two H atoms trapped in an O vacancy in low-density amorphous InGaZnO₄ (ρ = 5.53 g/cm³), mean over sites | HSE06 (relaxed in HSE06) + transition-state theory with r2SCAN prefactors (remark: a learned potential made the glass; not checked against measurements) | log10 of the per-second rate, lowest barrier, for 2 M–H → H₂ at charge 0 and 100 °C -5.6 | log10 of the per-second rate, lowest barrier, for 2 M–H → H₂ at charge 0 and 250 °C -0.1 | log10 of the per-second rate, lowest barrier, for 2 M–H → H₂ at charge 0 and 400 °C 2.9
bare (111) face of copper, reaction HfCl4 → HfCl3* + Cl* at a full inhibitor layer of benzotriazole (bound by benzotriazole → C6H4N3* + ½ H2; 4.7 per nm²), less one molecule per cell,, 1.48 nm² cell, gas at 10 Pa | transition-state theory on rev-vdW-DF2//r2SCAN+rVV10 (remark: not checked against measurements; the inhibitors move aside, over an unknown barrier; with estimated vibrations) | E_a(from adsorbed state, 250 °C) in the Arrhenius rate law 1.27 eV | decadic logarithm of the rate coefficient in s⁻¹ for reaction out of the adsorbed state at 250 °C 0.9 | log10 k_r (reverse reaction, k_r in s⁻¹) at 250 °C 10.6 | log10 of the forward rate per site in s⁻¹ at 250 °C, ignoring the reverse reaction -2.1